Task: estimate the r²SCAN result for tetragonal Zn2OS (I-42d) (remark: signs depend on the cell's orientation).
Answer: piezoelectric coefficient e14 -0.43 C/m2 and piezoelectric coefficient e36 -0.41 C/m2

Task: estimate the r²SCAN result for tetragonal K3Nb(O2)4 (I-42m) (remark: signs depend on the cell's orientation).
Answer: piezoelectric coefficient e14 -0.14 C/m2 and piezoelectric coefficient e36 -0.71 C/m2

Q: What does r²SCAN give for rhombohedral Nd(HCO2)3 (R3m) (remark: signs depend on the cell's orientation)?
A: The piezoelectric coefficient e15 is -0.16 C/m2, the piezoelectric coefficient e22 is 0.20 C/m2, the piezoelectric coefficient e31 is -0.09 C/m2 and the piezoelectric coefficient e33 is -0.36 C/m2.

Q: What does r2SCAN+rVV10 and r2SCAN give for triclinic BaAg2GeSe3S (P1) (remark: signs depend on the cell's orientation)?
A: The piezoelectric coefficient e11 is -0.15 C/m2, the piezoelectric coefficient e12 is 0.00 C/m2, the piezoelectric coefficient e13 is -0.04 C/m2, the piezoelectric coefficient e14 is -0.04 C/m2, the piezoelectric coefficient e15 is -0.02 C/m2 and the piezoelectric coefficient e16 is 0.07 C/m2.

Q: What does r2SCAN and PBEsol+U give for monoclinic Zn4MnSe5 (Cm) (remark: signs depend on the cell's orientation)?
A: The piezoelectric coefficient e31 is 0.00 C/m2, the piezoelectric coefficient e32 is 0.00 C/m2, the piezoelectric coefficient e33 is 0.01 C/m2 and the piezoelectric coefficient e35 is -0.02 C/m2.

Q: What does r2SCAN+rVV10 and r2SCAN give for GaSiPS (P3m1) (remark: signs depend on the cell's orientation)?
A: The piezoelectric coefficient e15 is 0.04 C/m2, the piezoelectric coefficient e22 is -0.01 C/m2, the piezoelectric coefficient e31 is 0.02 C/m2 and the piezoelectric coefficient e33 is 0.01 C/m2.

Task: estimate the r²SCAN result for hexagonal BaSn3O4 (P-62c) (remark: signs depend on the cell's orientation).
Answer: piezoelectric coefficient e11 -0.16 C/m2

Task: estimate the r2SCAN+rVV10 and r2SCAN result for wurtzite AlSb (remark: signs depend on the cell's orientation).
Answer: piezoelectric coefficient e15 0.00 C/m2, piezoelectric coefficient e31 0.02 C/m2 and piezoelectric coefficient e33 -0.10 C/m2

Task: estimate the r2SCAN+U and HSE06 result for monoclinic CaFe2F10 (Pc) (remark: signs depend on the cell's orientation).
Answer: piezoelectric coefficient e11 0.13 C/m2, piezoelectric coefficient e12 0.01 C/m2, piezoelectric coefficient e13 0.06 C/m2, piezoelectric coefficient e15 -0.03 C/m2, piezoelectric coefficient e24 -0.03 C/m2 and piezoelectric coefficient e26 -0.06 C/m2

Task: estimate the r²SCAN result for Cs2LiPO4 (Cmc21) (remark: signs depend on the cell's orientation).
Answer: piezoelectric coefficient e15 0.01 C/m2, piezoelectric coefficient e24 0.04 C/m2, piezoelectric coefficient e31 -0.07 C/m2, piezoelectric coefficient e32 -0.04 C/m2 and piezoelectric coefficient e33 -0.04 C/m2

Q: What does r²SCAN give for RhSi3P3 (P21) (remark: signs depend on the cell's orientation)?
A: The piezoelectric coefficient e14 is -0.03 C/m2, the piezoelectric coefficient e16 is 0.00 C/m2, the piezoelectric coefficient e21 is 0.09 C/m2, the piezoelectric coefficient e22 is -0.01 C/m2, the piezoelectric coefficient e23 is -0.01 C/m2 and the piezoelectric coefficient e25 is 0.03 C/m2.

Task: estimate the PBEsol+U result for tetragonal MnSnRuO6 (P42nm) (remark: signs depend on the cell's orientation).
Answer: piezoelectric coefficient e15 -0.17 C/m2, piezoelectric coefficient e31 -0.13 C/m2 and piezoelectric coefficient e33 -0.16 C/m2

Task: estimate the r²SCAN result for Cu2Al2Se3S (C2) (remark: signs depend on the cell's orientation).
Answer: piezoelectric coefficient e34 0.08 C/m2 and piezoelectric coefficient e36 0.04 C/m2

Q: What does r²SCAN give for rhombohedral BiMg2AlO6 (R3) (remark: signs depend on the cell's orientation)?
A: The piezoelectric coefficient e11 is 0.08 C/m2, the piezoelectric coefficient e14 is 0.00 C/m2, the piezoelectric coefficient e15 is -0.25 C/m2, the piezoelectric coefficient e22 is -0.10 C/m2, the piezoelectric coefficient e31 is 0.23 C/m2 and the piezoelectric coefficient e33 is -0.16 C/m2.

Task: estimate the r2SCAN+U and HSE06 result for monoclinic Mn6O7F5 (Cm) (remark: signs depend on the cell's orientation).
Answer: piezoelectric coefficient e31 0.21 C/m2, piezoelectric coefficient e32 0.00 C/m2, piezoelectric coefficient e33 0.22 C/m2 and piezoelectric coefficient e35 -0.12 C/m2

Q: What does r²SCAN give for orthorhombic Cd4OS3 (Pmn21) (remark: signs depend on the cell's orientation)?
A: The piezoelectric coefficient e15 is 0.27 C/m2, the piezoelectric coefficient e24 is 0.27 C/m2, the piezoelectric coefficient e31 is 0.30 C/m2, the piezoelectric coefficient e32 is 0.32 C/m2 and the piezoelectric coefficient e33 is -0.65 C/m2.

Task: estimate the r2SCAN+rVV10 and r2SCAN result for Mg2TeS (P3m1) (remark: signs depend on the cell's orientation).
Answer: piezoelectric coefficient e15 0.14 C/m2, piezoelectric coefficient e22 -0.12 C/m2, piezoelectric coefficient e31 0.15 C/m2 and piezoelectric coefficient e33 -0.57 C/m2

Q: What does r2SCAN+U and HSE06 give for orthorhombic Co3V2O8 (Cmc21) (remark: signs depend on the cell's orientation)?
A: The piezoelectric coefficient e15 is 0.01 C/m2, the piezoelectric coefficient e24 is 0.07 C/m2, the piezoelectric coefficient e31 is -0.02 C/m2, the piezoelectric coefficient e32 is -0.01 C/m2 and the piezoelectric coefficient e33 is -0.08 C/m2.

Q: What does r2SCAN+rVV10 and r2SCAN give for orthorhombic MgZnTe2 (Pmn21) (remark: signs depend on the cell's orientation)?
A: The piezoelectric coefficient e15 is -0.06 C/m2, the piezoelectric coefficient e24 is 0.06 C/m2, the piezoelectric coefficient e31 is -0.04 C/m2, the piezoelectric coefficient e32 is 0.05 C/m2 and the piezoelectric coefficient e33 is -0.02 C/m2.

Task: estimate the r2SCAN+U and HSE06 result for K2UF6 (P-62m) (remark: signs depend on the cell's orientation).
Answer: piezoelectric coefficient e11 0.26 C/m2

Task: estimate the r²SCAN result for stillwellite-type LaSiBO5 (P31) (remark: signs depend on the cell's orientation).
Answer: piezoelectric coefficient e11 0.26 C/m2, piezoelectric coefficient e14 0.05 C/m2, piezoelectric coefficient e15 0.07 C/m2, piezoelectric coefficient e22 0.00 C/m2, piezoelectric coefficient e31 0.40 C/m2 and piezoelectric coefficient e33 -0.31 C/m2

Q: What does r²SCAN give for Cd2Si2AsP3 (C2) (remark: signs depend on the cell's orientation)?
A: The piezoelectric coefficient e14 is -0.08 C/m2, the piezoelectric coefficient e16 is -0.05 C/m2, the piezoelectric coefficient e21 is -0.15 C/m2, the piezoelectric coefficient e22 is 0.01 C/m2, the piezoelectric coefficient e23 is 0.16 C/m2 and the piezoelectric coefficient e25 is 0.08 C/m2.

Task: estimate the r2SCAN+rVV10 and r2SCAN result for orthorhombic AgInTeSe (I212121) (remark: signs depend on the cell's orientation).
Answer: piezoelectric coefficient e14 0.18 C/m2, piezoelectric coefficient e25 0.21 C/m2 and piezoelectric coefficient e36 0.11 C/m2

Q: What does r2SCAN and HSE06 give for Gd3Bi5O12 (I-43m) (remark: signs depend on the cell's orientation)?
A: The piezoelectric coefficient e14 is 0.20 C/m2.